First-principles data

formula	case	theory	remark	result
a-SiO$_{2}$ with an OH site density of 4.1 sites/nm²	MoO2Br2 adsorbed on a full inhibitor layer of (dimethylamino)trimethylsilane (bound by SiMe3(NMe2) + H* → SiC3H9* + C2H7N; 2.8 per nm²), 1.45 nm² slab cell, gas phase at 10 Pa	transition-state theory on r²SCAN+rVV10	not checked against measurements; one patch of a glass that a learned potential made; the slab has a lower form; with estimated vibrations	log10(equilibrium coverage) of the molecularly adsorbed species at 400 °C, as a fraction of sites and with reactions neglected -10.5
β-Si3N4(0001) with 6.0 OH and 6.0 NH per nm², carrying the product of Ru(dmbd)(CO)3 → Ru(dmbd)(CO)2* + CO	H2 adsorbed, 1.50 nm² slab cell, gas phase at 10 Pa	transition-state theory on rev-vdW-DF2//r²SCAN+rVV10	not checked against measurements; the slab has a lower form	log10(equilibrium coverage) of the molecularly adsorbed species at 250 °C, as a fraction of sites and with reactions neglected -7.6